Pt-In compound Pt3In2 [P6_3/mmc], cobalt substituting for platinum, 1 in 24; optB88-vdW (remark: doubtful: it includes the strain energy of another functional's geometry); energy of substitution: 1.3 eV
ordered GaP0.75As0.25 [P222_1], germanium substituting for arsenic, 1 in 4; HSE06 hybrid DFT (remark: doubtful: it includes the strain energy of another functional's geometry); energy of substitution: 1.9 eV
Co-Pd-Ni compound Co3PdNi4 [Pmm2], gallium substituting for cobalt (next to 6 Co, 2 Ni and 4 Pd), 1 in 12; MACE-MPA-0 (machine-learned potential); energy of substitution: -0.8 eV
SrIr2P2 [P32], Pt substituting for Ir (site 2 of 2), 1 in 18; r2SCAN+rVV10; energy of substitution: 0.4 eV
barium tantalum oxide Ba5Ta4O15 [P-3m1], iridium substituting for tantalum (3-fold site), 1 in 4; GGA-PBEsol; energy of substitution: 8.4 eV
Mg2Pb5S5Se2 [Cm], P substituting for S (site 5 of 5), 1 in 15; r2SCAN meta-GGA; energy of substitution: 2.3 eV
Ti [P6/mmm], Rh substituting for Ti (11-fold site), 1 in 36; GGA-PBEsol; energy of substitution: -1.1 eV
β-W-type Nb3In, aluminum substituting for indium, 1 in 8; r2SCAN+D3(BJ); energy of substitution: -0.7 eV
NaCl-type NdP, scandium substituting for neodymium, 1 in 16; r2SCAN meta-GGA (remark: doubtful: the run may have ended in a false, metastable or unconverged electronic or spin state); energy of substitution: 2.0 eV
Zr-Nb-Sn compound Zr3Nb2Sn3 [P6_3/mcm], cadmium substituting for tin, 1 in 12; PET-OMat-S (machine-learned potential); energy of substitution: 1.4 eV
InAlP2 [I-42d], Cd substituting for In, 1 in 8; DFT-LDA (remark: doubtful: it includes the strain energy of another functional's geometry); energy of substitution: 1.2 eV
uranium iron phosphide UFe2P2 [I4/mmm], niobium substituting for uranium, 1 in 5; DFT-LDA (remark: doubtful: it includes the strain energy of another functional's geometry); energy of substitution: 0.3 eV
Cs3H2Br [P-3m1], Rb substituting for Cs (next to 6 H), 1 in 12; r2SCAN meta-GGA; energy of substitution: 0.1 eV
CaTi2O4-type MgAl2O4, cobalt substituting for magnesium, 1 in 6; GGA-PBEsol; energy of substitution: 4.9 eV
BaHf2O5 [C2/m], Pb substituting for Ba (12-fold site), 1 in 6; HSE06 hybrid DFT; energy of substitution: 4.5 eV
titanium niobium germanide TiNbGe [P4/nmm], manganese substituting for titanium, 1 in 8; r2SCAN+rVV10 (remark: doubtful: it includes the strain energy of another functional's geometry); energy of substitution: 0.8 eV
Co4B6O13 [I-43m], iron substituting for cobalt, 1 in 8; GGA-PBEsol (remark: not the ground state); energy of substitution: -0.4 eV
stannite Cu2ZnGeS4 [I-42m], Cr substituting for Cu, 1 in 10; optB88-vdW (remark: doubtful: it includes the strain energy of another functional's geometry); energy of substitution: 0.6 eV
Nb3Ru [Fm-3m], Hf substituting for Nb (next to 8 Nb), 1 in 24; HSE06 hybrid DFT; energy of substitution: 0.9 eV
Ba2SiO2S2 [P21/m], As substituting for S (5-fold site), 1 in 8; MS2 (remark: doubtful: it includes the strain energy of another functional's geometry); energy of substitution: 3.1 eV
palladium nickel boride PdNi2B [Cmcm], gallium substituting for boron, 1 in 6; HSE06 hybrid DFT; energy of substitution: 0.5 eV
cadmium mercury zinc telluride Cd2Hg3Zn2Te7 [Cm], bismuth substituting for tellurium (site 3 of 7), 1 in 21; HSE06 hybrid DFT (remark: doubtful: it includes the strain energy of another functional's geometry); energy of substitution: 2.0 eV
Hf-Ga-Al compound HfGaAl2 [I4/mmm], zinc substituting for aluminum, 1 in 18; PET-OMAD-S (machine-learned potential); energy of substitution: 0.4 eV
Ba2PdCuN [P4/mmm], Cl substituting for N, 1 in 6; r2SCAN meta-GGA; energy of substitution: -0.9 eV
Hf2TaS4Se2 [P3m1], yttrium substituting for tantalum, 1 in 4; HSE06 hybrid DFT (remark: doubtful: it includes the strain energy of another functional's geometry); energy of substitution: -2.9 eV
β1-Cu3Al [Fm-3m], cadmium substituting for aluminum, 1 in 8; HSE06 hybrid DFT (remark: doubtful: it includes the strain energy of another functional's geometry); energy of substitution: 0.9 eV
ZrSiO4 [I4_1/amd], tungsten substituting for silicon, 1 in 6; GGA-PBEsol (remark: doubtful: two programs disagree under PBEsol); energy of substitution: 6.4 eV
α-GeTe, sodium substituting for germanium, 1 in 16; r2SCAN meta-GGA (remark: doubtful); energy of substitution: -1.4 eV
ordered Si0.5Ge0.25Sn0.25 [P-3m1], phosphorus substituting for germanium, 1 in 8; r2SCAN meta-GGA; energy of substitution: 0.6 eV
Sr2IrAuC [P4/mmm], Si substituting for C, 1 in 6; OFR2 (remark: doubtful: it includes the strain energy of another functional's geometry); energy of substitution: 1.3 eV
barium magnesium aluminum arsenide Ba2MgAl2As4 [P-1], silver substituting for magnesium, 1 in 4; vdW-DF2 (remark: doubtful: it includes the strain energy of another functional's geometry); energy of substitution: 1.5 eV
ScSbSe2Te, arsenic substituting for tellurium (next to 3 Sb) in a sheet, 1 in 6; r2SCAN meta-GGA; energy of substitution: 0.6 eV